{"compound": "Ir2PdZn6", "space_group": "P-31m", "method": "r2SCAN", "interband ε2 (0.5 eV)": 74, "interband ε2 (0.75 eV)": 39, "interband ε2 (1 eV)": 37, "interband ε2 (1.25 eV)": 32, "interband ε2 (1.5 eV)": 17, "interband ε2 (2 eV)": 12}
{"compound": "tetragonal InIrSr2C", "space_group": "P4/mmm, No. 123", "method": "r2SCAN", "interband ε2 (3 eV)": 5.3, "interband ε2 (5 eV)": 3.9}
{"compound": "tetragonal PtCoV2", "space_group": "P4/mmm, No. 123", "method": "r2SCAN", "interband ε2 (3 eV)": 25, "interband ε2 (5 eV)": 6.9}
{"compound": "trigonal InZn6Y2", "space_group": "P-3m1, No. 164", "method": "r2SCAN", "interband ε2 (3 eV)": 14, "interband ε2 (5 eV)": 6.7}